Calculated properties

r2SCAN on HSE06 geometries gives a nearest-neighbor C_O–C_O pair in monoclinic ZrO2 [P2_1/c, monoclinic] (charge +1, spin 1/2, on the O site with 3 Zr at a mean 2.09 Å and the O site with 3 Zr at a mean 2.09 Å, about C1 symmetry, nucleus: Zr with 6 O at 2.04 to 2.29 Å and 1 C at 2.36 Å, 3.27 Å from the atom with the most spin) (remark: hardly checked against measurements for such a metal; the orbital term is left out, and may be large; the isotropic part lacks core polarization; in a test radical the isotropic part was over 25% off the all-electron value) an axial hyperfine parameter b of ⁹¹Zr (defined by A∥ = a + 2b) of -4.19 MHz.